Computed values

Within DFT (PBEsol), Pd8Te(100) surface (No. 139) (8.3 Å thick film) is found to have a work function of 4.85 eV. Ca2AuBi(110) surface (No. 225) (10.6 Å thick film) was studied in r2SCAN meta-GGA, where its computed band gap equals 0.31 eV. KBaHgSb (No. 216) was studied in HSE06 hybrid DFT, where its computed smallest direct gap equals 1.597 eV and its hole mass (harmonic mean over directions) equals 0.400 m_e. Ca5InGa2 (I4/mcm) was studied in r2SCAN meta-GGA, where its lattice constant a equals 8.060 Å and its lattice constant c equals 14.98 Å. In on the Zn site in Zn4P6N12O (No. 217) (1 in every 8 substituted) was studied in DFT (PBEsol), where its computed widest gap near the Fermi level equals 1.741 eV and its computed gap between filled and empty levels equals 0.206 eV. Within AM05, Ru2Si (No. 62) is found to have a density of states within about 0.4 eV of the Fermi level of 0.799 states/eV per atom. W2Al(11-20) surface (No. 164) (13.3 Å thick film) was studied in SevenNet-l3i5 (machine-learned potential), where its surface energy equals 2.52 J/m2. NaMoF6(001) surface (No. 225) (8.4 Å thick film) was studied in r²SCAN+rVV10 (remark: doubtful: it includes the strain energy of another functional's geometry), where its surface energy equals 0.05 J/m2.